First-principles data

formula, system, method, remark, result
clean TiN (100) facet, "reaction [CH3O]* + Mo(CO)6 → [CH3O]Mo(CO)5* + CO at a full inhibitor layer of trimethoxy(propyl)silane (bound by Si(nPr)(OMe)3 → SiC5H13O2* + CH3O*; 1.7 per nm²), 1.78 nm² supercell, gas pressure 10 Pa", transition-state theory on r2SCAN+rVV10, not checked against measurements; an unconfirmed saddle; the separated products may be too high; with estimated vibrations, "log10 of the net rate per site in s⁻¹ at 150 °C, ignoring competing reactions -6.7; log10 of the net rate per site in s⁻¹ at 250 °C, ignoring competing reactions -5.8; log10 of the net rate per site in s⁻¹ at 350 °C, ignoring competing reactions -5.1"
amorphous HfO2 with 6.7 OH per 100 Å² of surface, "reaction O-H* + InCp → O-In* + CpH (InCp = (cyclopentadienyl)indium), 1.19 nm² supercell, gas pressure 10 Pa", transition-state theory on optB88-vdW//r2SCAN+rVV10, r2SCAN+rVV10 missed its lab check on sticking probabilities; one patch of a glass that a learned potential made, activation energy for reaction out of the adsorbed state from the Arrhenius equation at 250 °C 0.66 eV; log10[k(250 °C)/s⁻¹] for the adsorbed precursor state reacting 5.6; log10(k_−1/s⁻¹) for the reverse step at 250 °C 7.8; log10 of the probability of reaction per gas-surface collision at 250 °C -2.3
amorphous SiO2 with 4.1 OH per 100 Å² of surface, "reaction OH* + Si(nBu)(OH)3 → C4H11O3Si* + H2O (Si(nBu)(OH)3 = butyltrihydroxysilane), 1.45 nm² supercell, gas pressure 10 Pa", transition-state theory on optB88-vdW//r2SCAN+rVV10, r2SCAN+rVV10 missed its lab check on sticking probabilities; a higher saddle may lie on the way; one patch of a glass that a learned potential made; the adsorbed and transition states count from slightly different forms of the surface; the reference surface relaxed to a lower form; the slab has a lower form, log10[k(250 °C)/s⁻¹] for the adsorbed precursor state reacting -1.5
clean W(110), "reaction HfCp2Me2 → Hf(C5H5)2Me* + Me* (HfCp2Me2 = bis(cyclopentadienyl)dimethylhafnium) at a full inhibitor layer of butanethiol (bound by BuSH → C4H9S* + ½ H2; 6.1 per nm²), less one molecule per cell,, 1.48 nm² supercell, gas pressure 10 Pa", transition-state theory on rev-vdW-DF2//r2SCAN+rVV10, "not checked against measurements; from a constrained structure, not a true saddle; the reference layer relaxed to a lower form; with estimated vibrations", activation energy for reaction out of the adsorbed state from the Arrhenius equation at 250 °C 4.40 eV; log10[k(250 °C)/s⁻¹] for the adsorbed precursor state reacting -32.4; log10 of the probability of reaction per gas-surface collision at 250 °C -46.3
clean Ru(0001), "reaction Ru(tmm)(CO)3 → Ru(tmm)(CO)2* + CO* (Ru(tmm)(CO)3 = tricarbonyl(trimethylenemethane)ruthenium) at a full inhibitor layer of pinacolborane (bound by HBpin → BC6H12O2* + ½ H2; 2.5 per nm²), 1.57 nm² supercell, gas pressure 10 Pa", transition-state theory on rev-vdW-DF2//r2SCAN+rVV10, "not checked against measurements; from a constrained structure, not a true saddle; the final products' energy is unknown; the inhibitors move aside, over an unknown barrier; the top may be a constrained point on the way into the layer; with estimated vibrations", "log10 of the net rate per site in s⁻¹ at 150 °C, ignoring competing reactions -36.9; log10 of the net rate per site in s⁻¹ at 250 °C, ignoring competing reactions -30.0; log10 of the net rate per site in s⁻¹ at 350 °C, ignoring competing reactions -25.3"
clean Cu(100), "MoCl5 adsorbed on a full inhibitor layer of butanethiol (bound by BuSH → C4H9S* + ½ H2; 5.9 per nm²), 1.01 nm² supercell", transition-state theory on r2SCAN+rVV10, "not checked against measurements; each molecule is taken to wait as the bound ion; the adsorbed precursor is ionized, so this holds only at about one per cell; with estimated vibrations", Arrhenius Ea for molecular desorption at 400 °C 1.29 eV; log10 of the pre-exponential factor for molecular desorption in s⁻¹ at 400 °C 16.8; base-10 logarithm of the rate constant for desorption of the intact molecule in s⁻¹ at 250 °C 4.4; base-10 logarithm of the rate constant for desorption of the intact molecule in s⁻¹ at 400 °C 7.2; base-10 logarithm of the rate constant for desorption of the intact molecule in s⁻¹ at 550 °C 8.9